Calculations on fluorite-type NiSi₂ (+1% (111) biaxial strain) with GGA-PBE yield a lattice constant a of 5.465 Å, a calculated density of 4.676 g/cm^3, a mean nearest-neighbour distance of 2.352 Å, a minimum first-shell distance around Ni of 2.352 Å, a distance from Ni to its farthest first-shell neighbor of 2.371 Å and a relative change in the (111) interplanar spacing of -0.839 %. In the lab, unstrained NiSi2 (Fm-3m) shows a density of 4.86 g/cm³. In the lab, unstrained NiSi2 (fluorite, Fm-3m) shows a = 5.395 Å.